First-principles data

With r2SCAN, we obtain for manganese palladium arsenide (MnPdAs) [#62] a distance between the nearest palladium and arsenic atoms of 2.48 Å and a distance between the nearest manganese and arsenic atoms of 2.66 Å.

Calculations on Sc3TaPd12 intermetallic [#123] with r2SCAN yield a modulus of elasticity in shear of 81.2 GPa, a modulus of elasticity in tension of 211 GPa, a Poisson ratio (ν) of 0.30, a mass density of 10.6 g cm⁻³, a bulk modulus −V(∂P/∂V) of 173 GPa and a universal anisotropy index A^U of 0.35.

With r²SCAN+U shifted to the HSE06 gap, we obtain for chromium vanadium oxide (CrVO3) [#148] an ordinary refractive index at 589 nm of 2.52 and a refractive index along the c axis at 589 nm of 2.40.

With r²SCAN+rVV10, we obtain for C2H10N2O6P2Zn2 [P21/c] an E_hull of 76 meV per atom, an atomisation energy per atom of 4.18 eV per atom and a mass density of 2.46 g cm⁻³.